1. InGaZnO4 in P2/m, vacancy of Zn, Ga and Zn ordered in rows, charge -1, spin 1/2, about Cs symmetry, nucleus: O with 3 In at 2.20 to 2.21 Å, with the most spin: HSE06 (remark: this charge is never the stable one) ¹⁷O A-tensor eigenvalue of smallest magnitude 71.4 MHz, ¹⁷O principal hyperfine coupling constant (middle by magnitude) 71.7 MHz, oxygen-17 hyperfine interaction tensor eigenvalue farthest from zero -298 MHz, A_iso^core(¹⁷O) 107 MHz
2. monoclinic HfO2 in P21/c, Al on Hf's site next to interstitial H, charge -1, spin 1/2, about C1 symmetry, nucleus: O with 4 Hf at 2.13 to 2.24 Å, 3.87 Å from the atom with the most spin: HSE06 (remark: this charge is never the stable one) ¹⁷O A-tensor eigenvalue of smallest magnitude 1.36 MHz, ¹⁷O principal hyperfine coupling constant (middle by magnitude) 1.80 MHz, oxygen-17 hyperfine interaction tensor eigenvalue farthest from zero -9.39 MHz, A_iso^core(¹⁷O) 2.19 MHz
3. low quartz (SiO2), substitutional arsenic on the silicon site paired with substitutional aluminum on the silicon site (As(Si)–Al(Si)), charge +1, spin 1/2, about C1 symmetry, nucleus: O with 1 Si at 1.68 Å and 1 Al at 1.81 Å, with the most spin: HSE06 (remark: HSE06, which gave the structure, may spread the hole too far) ¹⁷O A-tensor eigenvalue of smallest magnitude 64.5 MHz, ¹⁷O principal hyperfine coupling constant (middle by magnitude) 65.0 MHz, oxygen-17 hyperfine interaction tensor eigenvalue farthest from zero -258 MHz, A_iso^core(¹⁷O) 90.0 MHz
4. corundum (Al2O3), interstitial aluminum (Al(i)), charge 0, spin 1/2, about C3 symmetry, nucleus: O with 4 Al at 1.81 to 2.02 Å, 1.81 Å from the atom with the most spin, mean of 3 alike: HSE06 (remark: the state is in doubt) ¹⁷O A-tensor eigenvalue of smallest magnitude -71.7 MHz, ¹⁷O principal hyperfine coupling constant (middle by magnitude) -71.9 MHz, oxygen-17 hyperfine interaction tensor eigenvalue farthest from zero -95.7 MHz, A_iso^core(¹⁷O) 4.96 MHz